Calculated properties

## HNMe2 adsorbed on AlN(10-10), with one F on each top Al and one H on each top N, non-dissociative adsorption, θ = 1.08 nm⁻²
r²SCAN+rVV10 results
Bader net charge on the adsorbed molecule or its fragments: 0.10 e
adsorption-induced vacuum level shift: -0.79 eV

## CO on Si-H-terminated α-cristobalite SiO2(101) (4.9 Si-H per nm²), non-dissociative adsorption, θ = 0.61 nm⁻²
r²SCAN+rVV10 results
Bader net charge on the adsorbed molecule or its fragments: 0.00 e
adsorption-induced vacuum level shift: -0.02 eV

## CH3CH2O coadsorbed with acac on Rh(111) (acac preadsorbed at 1.9 nm⁻²), 1.57 nm² cell, acac: acetylacetonate
rev-vdW-DF2 results
net adsorbate charge (Bader partitioning of the electron density): -0.43 e
adsorption-induced work function change: -0.21 eV
highest harmonic wavenumber of the adsorbate: 3003 1/cm

## adsorbed Cl atom on the Al-terminated Al3Ti(110) surface precovered with 5.7 Al(CH3)/nm², surface cell area 1.4 nm²
rev-vdW-DF2 results
remark: an adsorbed state may be short-lived; the layer has a lower arrangement that the search missed; the search may have missed a lower arrangement of the layer
net adsorbate charge (Bader partitioning of the electron density): -0.86 e
adsorption-induced work function change: 0.15 eV
highest harmonic wavenumber of the adsorbate: 214 1/cm

## Ni(dmap)2 adsorbed on Al/Ni-terminated NiAl(110) precovered with 1.8 CH3CH(CH2)CH3 per nm², 1.64 nm² cell, dmap: 1-dimethylamino-2-propoxide
rev-vdW-DF2 results
net adsorbate charge (Bader partitioning of the electron density): -0.78 e
adsorption-induced work function change: -0.94 eV
highest harmonic wavenumber of the adsorbate: 3085 1/cm

## CH3CH2O on the (0001) surface of ruthenium precovered with 9.8 CO species per nm², surface cell area 1.02 nm²
rev-vdW-DF2 results
net adsorbate charge (Bader partitioning of the electron density): -0.31 e
adsorption-induced work function change: -0.57 eV
highest harmonic wavenumber of the adsorbate: 3085 1/cm

## InMe3 adsorbed on Si(111), with one OH on each top Si atom, non-dissociative adsorption, θ = 0.87 nm⁻²
r²SCAN+rVV10 results
remark: an idealized termination; at best metastable, as a reacted form is lower in r2SCAN+rVV10
Bader net charge on the adsorbed molecule or its fragments: 0.00 e
adsorption-induced vacuum level shift: 0.37 eV

## MoI4* on Mo3Si(110) (Si-terminated) with 5.9 I per nm² pre-adsorbed, surface cell area 1.35 nm²
rev-vdW-DF2 results
net adsorbate charge (Bader partitioning of the electron density): 0.00 e
adsorption-induced work function change: -0.01 eV
highest harmonic wavenumber of the adsorbate: 259 1/cm

## RuCp2 adsorbed on bare Ti(0001), coverage 0.84 per nm², intact
r²SCAN+rVV10 results
remark: partly dissociated, with a bond stretched by over 18%; may include a change of the slab's magnetic state; the slab's magnetism is unchecked; the slab's magnetism is probably much exaggerated; some Bader basins are ill defined
Bader net charge on the adsorbed molecule or its fragments: -5.32 e

## TaBr5* on TaSi2(10-12) (Si-terminated) with 13.8 H per nm² pre-adsorbed, surface cell area 1.53 nm²
rev-vdW-DF2 results
remark: it may split as it lands
net adsorbate charge (Bader partitioning of the electron density): -0.13 e
adsorption-induced work function change: 0.40 eV
highest harmonic wavenumber of the adsorbate: 258 1/cm

## MoHCp(CO)3 adsorbed on Mo(110) precovered with 11.4 O per nm², surface cell area 1.75 nm²
rev-vdW-DF2 results
remark: a bond is so stretched that an adsorbate may be little more than its pieces; it may split as it lands; the layer has a lower arrangement that the search missed
net adsorbate charge (Bader partitioning of the electron density): -1.16 e
adsorption-induced work function change: -0.69 eV
highest harmonic wavenumber of the adsorbate: 3156 1/cm

## enol-Hacac(ads) on pristine TiC(100), non-dissociative adsorption, θ = 0.82 nm⁻²
r²SCAN+rVV10 results
remark: a bond of the surface opens
Bader net charge on the adsorbed molecule or its fragments: -0.83 e
work function change upon adsorption: -0.84 eV

## CH2C(CH)CH2 on Al/Ru-terminated RuAl(110)
rev-vdW-DF2 results
net adsorbate charge (Bader partitioning of the electron density): -1.02 e
ΔWF on adsorption, 1.01 nm² per adsorbate: -0.45 eV
highest harmonic wavenumber of the adsorbate: 3089 1/cm

## SiH4 adsorbed on Si-terminated MnP-type RhSi(011) (axes b < a < c) precovered with 15.2 Si per nm², 1.58 nm² cell
rev-vdW-DF2 results
net adsorbate charge (Bader partitioning of the electron density): -0.03 e
adsorption-induced work function change: -0.04 eV
highest harmonic wavenumber of the adsorbate: 2177 1/cm

## SiF4 adsorbed on Si-terminated IrSi(011) (axes b < a < c) precovered with 10.2 F per nm², 1.57 nm² cell
rev-vdW-DF2 results
remark: the surface itself rearranges; the layer rearranges into a lower form than its reference; the layer has a lower arrangement that the search missed; the search may have missed a lower arrangement of the layer; may include a further rebuilding of the surface
net adsorbate charge (Bader partitioning of the electron density): 0.00 e
adsorption-induced work function change: 0.00 eV
highest harmonic wavenumber of the adsorbate: 987 1/cm

## Al(N(CH3)2)3Cl adsorbed on Al/Cu-terminated η2-CuAl(001) (axes b < c < a)
rev-vdW-DF2 results
net adsorbate charge (Bader partitioning of the electron density): -1.10 e
ΔWF on adsorption, 1.48 nm² per adsorbate: -0.47 eV
highest harmonic wavenumber of the adsorbate: 3062 1/cm

## I/WSi2(112) (tetragonal, Si termination, F precoverage 14.5 nm⁻²), surface cell area 1.24 nm²
rev-vdW-DF2 results
remark: the surface itself rearranges; the layer rearranges into a higher form than its reference, and a lower one may exist; an adsorbed state may be short-lived; the layer has a lower arrangement that the search missed; may include a further rebuilding of the surface
net adsorbate charge (Bader partitioning of the electron density): -0.33 e
adsorption-induced work function change: -0.21 eV
highest harmonic wavenumber of the adsorbate: 148 1/cm

## Ir(100) with adsorbed cyclo-CCCH2CH2CHCHCH2CH2
rev-vdW-DF2 results
net adsorbate charge (Bader partitioning of the electron density): -0.45 e
ΔWF on adsorption, 1.19 nm² per adsorbate: -1.10 eV
highest harmonic wavenumber of the adsorbate: 3002 1/cm

## Sc(Me-amd)3 adsorbed on Al/Sc-terminated Al3Sc(111) precovered with 6.9 CH3 per nm², 2.03 nm² cell, Me-amd: N,N'-dimethylacetamidinate
rev-vdW-DF2 results
net adsorbate charge (Bader partitioning of the electron density): -0.02 e
adsorption-induced work function change: -0.46 eV
highest harmonic wavenumber of the adsorbate: 3056 1/cm

## Hf(NMe2)4 adsorbed on bare tetragonal SrTiO3(001), TiO2-ended, non-dissociative adsorption, θ = 0.83 nm⁻²
r²SCAN+rVV10 results
remark: partly dissociated, with a bond stretched by over 18%; the real surface's reconstruction is left out; at best metastable, as a reacted form is lower in r2SCAN+rVV10; a bond of the surface opens
Bader net charge on the adsorbed molecule or its fragments: 0.31 e
adsorption-induced vacuum level shift: -0.25 eV

## SiH2N(CH3)2/C54-TiSi2(111) (Si-terminated, Si precoverage 8.8 nm⁻²), surface cell area 1.36 nm²
rev-vdW-DF2 results
net adsorbate charge (Bader partitioning of the electron density): 0.31 e
adsorption-induced work function change: -0.49 eV
highest harmonic wavenumber of the adsorbate: 3011 1/cm

## Hf(HCl)(NH2)CpCl adsorbed on Hf/N-terminated HfN(100)
rev-vdW-DF2 results
remark: some starts fell apart, so it may be short-lived
net adsorbate charge (Bader partitioning of the electron density): -1.73 e
ΔWF on adsorption, 1.03 nm² per adsorbate: -0.06 eV
highest harmonic wavenumber of the adsorbate: 3415 1/cm

## C2 adsorbed on the Al-terminated Ni2Al3(10-11) surface
rev-vdW-DF2 results
net adsorbate charge (Bader partitioning of the electron density): -2.48 e
ΔWF on adsorption, 1.21 nm² per adsorbate: 0.29 eV
highest harmonic wavenumber of the adsorbate: 1391 1/cm

## MeOH adsorbed on GaAs(100)-(2×2), ending in As-S pairs, non-dissociative adsorption, θ = 0.78 nm⁻²
r²SCAN+rVV10 results
Bader net charge on the adsorbed molecule or its fragments: -0.02 e
adsorption-induced vacuum level shift: -0.32 eV